{"formula": "Ca2YMg3", "sg": "P4/mmm, No. 123", "xc": "DFT-r2SCAN", "colour CIELAB (L*)": 78, "colour CIELAB (a*)": 2, "colour CIELAB (b*)": 2, "colour CIELAB (C*)": 3}
{"formula": "La5MgAl4", "sg": "P4/mmm, No. 123", "xc": "DFT-r2SCAN", "colour CIELAB (L*)": 81, "colour CIELAB (a*)": 1, "colour CIELAB (b*)": -7, "colour CIELAB (C*)": 7}
{"formula": "Y2Ni2Si", "sg": "C2/c, No. 15", "xc": "DFT-r2SCAN", "colour CIELAB (L*)": 76, "colour CIELAB (a*)": 4, "colour CIELAB (b*)": 1, "colour CIELAB (C*)": 4}
{"formula": "Nb5Pd", "sg": "Cmmm, No. 65", "xc": "DFT-r2SCAN", "colour CIELAB (L*)": 85, "colour CIELAB (a*)": 2, "colour CIELAB (b*)": 5, "colour CIELAB (C*)": 6}
{"formula": "Cu8AlSi2", "sg": "Immm, No. 71", "xc": "DFT-r2SCAN", "colour CIELAB (L*)": 80, "colour CIELAB (a*)": 4, "colour CIELAB (b*)": 5, "colour CIELAB (C*)": 7}
{"formula": "Y2MgZn2", "sg": "Cmmm, No. 65", "xc": "DFT-r2SCAN", "colour CIELAB (L*)": 79, "colour CIELAB (a*)": 3, "colour CIELAB (b*)": 3, "colour CIELAB (C*)": 4}
{"formula": "ScPd12In3", "sg": "P4/mmm, No. 123", "xc": "DFT-r2SCAN", "colour CIELAB (L*)": 85, "colour CIELAB (a*)": -5, "colour CIELAB (b*)": 6, "colour CIELAB (C*)": 8}
{"formula": "La5Zn5Ga2", "sg": "C2/m", "xc": "DFT-r2SCAN", "colour CIELAB (L*)": 80, "colour CIELAB (a*)": 0.00, "colour CIELAB (b*)": 4, "colour CIELAB (C*)": 4}
{"formula": "LaYAlSi", "sg": "Amm2, No. 38", "xc": "DFT-r2SCAN", "colour CIELAB (L*)": 73, "colour CIELAB (a*)": 2, "colour CIELAB (b*)": -3, "colour CIELAB (C*)": 4}
{"formula": "Co2SeS3", "sg": "P-3m1, No. 164", "xc": "r²SCAN+rVV10", "colour CIELAB (L*)": 75, "colour CIELAB (a*)": 0.00, "colour CIELAB (b*)": 1, "colour CIELAB (C*)": 1}
{"formula": "Sr4PtCu3", "sg": "Pmm2, No. 25", "xc": "DFT-r2SCAN", "colour CIELAB (L*)": 78, "colour CIELAB (a*)": -1, "colour CIELAB (b*)": 11, "colour CIELAB (C*)": 11}
{"formula": "Pd4BiAs3", "sg": "Imm2, No. 44", "xc": "DFT-r2SCAN", "colour CIELAB (L*)": 82, "colour CIELAB (a*)": 0.00, "colour CIELAB (b*)": 3, "colour CIELAB (C*)": 3}
{"formula": "V6PdPt", "sg": "Pm-3", "xc": "DFT-r2SCAN", "colour CIELAB (L*)": 86, "colour CIELAB (a*)": -1, "colour CIELAB (b*)": 5, "colour CIELAB (C*)": 6}
{"formula": "Dy2CuGe6", "sg": "Amm2, No. 38", "xc": "DFT-r2SCAN", "colour CIELAB (L*)": 83, "colour CIELAB (a*)": 0.00, "colour CIELAB (b*)": 2, "colour CIELAB (C*)": 2}
{"formula": "CaIrGaAl", "sg": "Cmc21, No. 36", "xc": "DFT-r2SCAN", "colour CIELAB (L*)": 78, "colour CIELAB (a*)": 5, "colour CIELAB (b*)": 10, "colour CIELAB (C*)": 11}
{"formula": "Fe3Co", "sg": "Pmma, No. 51", "xc": "DFT-r2SCAN", "colour CIELAB (L*)": 78, "colour CIELAB (a*)": 1, "colour CIELAB (b*)": 2, "colour CIELAB (C*)": 2}